[r²SCAN] Nd3Mn4Sn4 (Immm) (remark: 4f levels left out): Fermi-level density of states g(EF) in the presence of SOC = 0.53 per eV per atom
[r²SCAN+rVV10] Y8IrS3 (P63mc): Fermi-level density of states g(EF) in the presence of SOC = 0.41 per eV per atom, E_coh with spin-orbit coupling = 5.46 eV/atom
[r²SCAN] BaSrAuSi3 (Fmmm): Fermi-level density of states g(EF) in the presence of SOC = 0.17 per eV per atom
[r²SCAN] Ca2RhIr3Sn4 (P-4m2): Fermi-level density of states g(EF) in the presence of SOC = 0.44 per eV per atom
[r²SCAN+rVV10] BaScBi2 (C2/m): Fermi-level density of states g(EF) in the presence of SOC = 0.30 per eV per atom
[r²SCAN+rVV10] La5Bi4S (Immm): Fermi-level density of states g(EF) in the presence of SOC = 0.33 per eV per atom
[r²SCAN] Ca2CoPt3Ge4 (P-4m2): Fermi-level density of states g(EF) in the presence of SOC = 0.41 per eV per atom
[r²SCAN] Sr2Pd4Bi3 (Cmce): Fermi-level density of states g(EF) in the presence of SOC = 0.35 per eV per atom
[r²SCAN] CaPt4Ag (F-43m): Fermi-level density of states g(EF) in the presence of SOC = 0.46 per eV per atom
[r²SCAN] Th2In (I4/mcm): Fermi-level density of states g(EF) in the presence of SOC = 0.78 per eV per atom
[r²SCAN] WFePd4 (P4/mmm): Fermi-level density of states g(EF) in the presence of SOC = 0.59 per eV per atom
[r²SCAN] SmAu2Si2 (I4/mmm): Fermi-level density of states g(EF) in the presence of SOC = 0.24 per eV per atom
[r²SCAN+rVV10] gallium bismide (GaBi) (Cmcm): Fermi-level density of states g(EF) in the presence of SOC = 0.47 per eV per atom
[r²SCAN] HfZrCoCu (F-43m): Fermi-level density of states g(EF) in the presence of SOC = 0.62 per eV per atom, E_coh with spin-orbit coupling = 5.25 eV/atom
[r²SCAN] YFeIrGe2 (I-4m2): Fermi-level density of states g(EF) in the presence of SOC = 0.58 per eV per atom
[r²SCAN+U] NaMn2Sb3O6 (C2/m): Fermi-level density of states g(EF) in the presence of SOC = 0.07 per eV per atom
[r²SCAN] IrPd3Al4 (R3): Fermi-level density of states g(EF) in the presence of SOC = 0.39 per eV per atom
[r²SCAN] Ta5W4Au (P4/mmm): Fermi-level density of states g(EF) in the presence of SOC = 0.84 per eV per atom
[r²SCAN] NiPtCu (I4mm): Fermi-level density of states g(EF) in the presence of SOC = 0.98 per eV per atom, E_coh with spin-orbit coupling = 4.58 eV/atom
[r²SCAN+rVV10] Ba2ZnBi5 (I4mm): Fermi-level density of states g(EF) in the presence of SOC = 0.58 per eV per atom
[r²SCAN] CaAu3Zn2 (Cmcm): Fermi-level density of states g(EF) in the presence of SOC = 0.34 per eV per atom
[r²SCAN+rVV10] Ag2TiV2Te6 (C2/m): Fermi-level density of states g(EF) in the presence of SOC = 0.25 per eV per atom
[r²SCAN] HfTi2Zn3 (P-3m1): Fermi-level density of states g(EF) in the presence of SOC = 0.24 per eV per atom, E_coh with spin-orbit coupling = 3.51 eV/atom
[r²SCAN+rVV10] CrNb2Te6 (P-1): Fermi-level density of states g(EF) in the presence of SOC = 0.38 per eV per atom
[r²SCAN] Ta3Mo2Rh (Cmmm): Fermi-level density of states g(EF) in the presence of SOC = 0.37 per eV per atom
[r²SCAN] Mg5In6Bi (Immm): Fermi-level density of states g(EF) in the presence of SOC = 0.40 per eV per atom
[r²SCAN] RuPt8 (I4/mmm): Fermi-level density of states g(EF) in the presence of SOC = 1.09 per eV per atom, E_coh with spin-orbit coupling = 5.26 eV/atom
[r²SCAN] Ag2In6Sn (C2/m): Fermi-level density of states g(EF) in the presence of SOC = 0.37 per eV per atom
[r²SCAN] ScHfFe2 (P4/mmm): Fermi-level density of states g(EF) in the presence of SOC = 0.78 per eV per atom, E_coh with spin-orbit coupling = 4.81 eV/atom
[r²SCAN] SrPt2Sb2 (P21/m): Fermi-level density of states g(EF) in the presence of SOC = 0.46 per eV per atom
[r²SCAN] La3Tl5 (Cmcm): Fermi-level density of states g(EF) in the presence of SOC = 0.64 per eV per atom
[r²SCAN] Au6ZnSn2 (Cmmm): Fermi-level density of states g(EF) in the presence of SOC = 0.38 per eV per atom